Simulation summary

HSE06 hybrid DFT gives Ga- or In-site Ge at the In0.5Ga0.5As-on-InP(001) interface (1.43×10¹⁴ per cm²) a segregation energy (from the interior of InP) of -0.19 eV, a segregation energy (from the interior of In0.5Ga0.5As) of 0.02 eV and a partition energy (inside In0.5Ga0.5As less inside InP) of -0.21 eV.
r2SCAN meta-GGA predicts that P_Si at the SiO2/4H-SiC(0001) interface (1.74×10¹⁴ per cm²) (remark: an idealized interface; this method failed its lab check) has a segregation energy (from the interior of 4H-SiC) of -0.09 eV.
r2SCAN meta-GGA gives TiN(111)/GaN(10-10) interface with C substituted for N (3.03×10¹⁴ per cm²) (remark: the contact is strongly strained; the reference site may not be converged; a lone dopant may differ; an idealized interface; this method failed its lab check on Si and Ge) a segregation energy (from the interior of GaN) of -1.32 eV, a segregation energy (from the interior of TiN) of 0.66 eV and a partition energy (inside TiN less inside GaN) of -1.98 eV.
r2SCAN meta-GGA gives oxygen at an interfacial interstitial position in the Y3Si5(0001)/Si(111) contact (0.65×10¹⁴ per cm²) (remark: another sort of site lies lower; an idealized interface; this method failed its lab check) a segregation energy (from the interior of Si) of -1.66 eV, a segregation energy (from the interior of Y3Si5) of -1.10 eV and a shift of the electron barrier (doped less clean) of 0.03 eV.
r2SCAN meta-GGA predicts that N in place of Si at the interface of SiO2 on Si(110), abrupt model (0.8×10¹⁴ per cm²) (remark: another sort of site lies lower; an idealized interface; this method failed its lab check) has a segregation energy (from the interior of Si) of -2.21 eV and a potential step from the dopant (rise of SiO2's bands against Si's) of -0.08 eV.
r2SCAN meta-GGA predicts that interfacial F interstitial in the abrupt model of SiO2 on Si(111) (0.49×10¹⁴ per cm²) (remark: another sort of site lies lower; an idealized interface; this method failed its lab check) has a segregation energy (from the interior of Si) of -1.30 eV.
r2SCAN meta-GGA gives the Si0.75Ge0.25/Si(110) heterostructure with an interfacial Ge or Si atom replaced by Pb (0.6×10¹⁴ per cm²) (remark: the alloy is an ordered stand-in) a segregation energy (from the interior of Si) of -0.02 eV, a segregation energy (from the interior of Si0.75Ge0.25) of -0.03 eV and a shift of the band offsets (Si0.75Ge0.25 less Si) of 0.00 eV.
r2SCAN meta-GGA gives P substituting for Si at the type-A NiSi2(111)/Si(111) interface (0.49×10¹⁴ per cm²) (remark: an idealized interface; this method failed its lab check) a segregation energy (from the interior of Si) of -0.50 eV and a segregation energy (from the interior of NiSi2) of -0.95 eV.
HSE06 hybrid DFT predicts that O incorporated on the N sublattice at the AlN-on-GaN(0001) interface (2.85×10¹⁴ per cm²) has a segregation energy (from the interior of GaN) of 0.12 eV, a segregation energy (from the interior of AlN) of -0.43 eV and a partition energy (inside AlN less inside GaN) of 0.55 eV.
r2SCAN meta-GGA gives substitutional As on Ge or Si sites at the Si/Si0.75Ge0.25(001) heterointerface (1.66×10¹⁴ per cm²) (remark: the alloy is an ordered stand-in) a segregation energy (from the interior of Si0.75Ge0.25) of -0.01 eV, a segregation energy (from the interior of Si) of -0.01 eV and a partition energy (inside Si less inside Si0.75Ge0.25) of 0.00 eV.
r2SCAN meta-GGA gives As in place of Ge or Si at the interface of Si0.5Ge0.5 on Si(111) (0.65×10¹⁴ per cm²) (remark: the alloy is an ordered stand-in) a segregation energy (from the interior of Si) of 0.01 eV and a segregation energy (from the interior of Si0.5Ge0.5) of -0.02 eV.
HSE06 hybrid DFT predicts that Cl as an interstitial at the interface of NiSi2(111) on Si(111), type B (1.95×10¹⁴ per cm²) (remark: another sort of site lies lower; an idealized interface; the same calculation in r2SCAN failed its lab check) has a segregation energy (from the interior of Si) of -0.95 eV, a segregation energy (from the interior of NiSi2) of -3.49 eV, a partition energy (inside NiSi2 less inside Si) of 2.54 eV and a shift of the electron barrier (doped less clean) of -0.62 eV.
r2SCAN meta-GGA predicts that Al occupying the Si site at the SiO2/Si(110) boundary, abrupt model (1.59×10¹⁴ per cm²) (remark: an idealized interface; this method failed its lab check) has a segregation energy (from the interior of Si) of -0.67 eV.
r2SCAN meta-GGA predicts that germanium replacing silicon at the sevenfold interface between CoSi2(001) and Si(001) (0.84×10¹⁴ per cm²) (remark: the contact is strongly strained; an idealized interface; this method failed its lab check) has a segregation energy (from the interior of Si) of -0.02 eV and a segregation energy (from the interior of CoSi2) of -0.69 eV.
r2SCAN meta-GGA gives chlorine at an interfacial interstitial position in the MoSi2(110)/Si(111) contact (0.49×10¹⁴ per cm²) (remark: another sort of site lies lower; a nearly equal site gives another shift; the contact is strongly strained; an idealized interface; this method failed its lab check) a segregation energy (from the interior of Si) of -2.92 eV.
HSE06 hybrid DFT predicts that Sb in place of Si at the interface of CoSi2(110) on Si(110) (1.59×10¹⁴ per cm²) (remark: the contact is strongly strained; an idealized interface; the same calculation in r2SCAN failed its lab check) has a segregation energy (from the interior of Si) of -0.75 eV, a segregation energy (from the interior of CoSi2) of -0.84 eV and a partition energy (inside CoSi2 less inside Si) of 0.08 eV.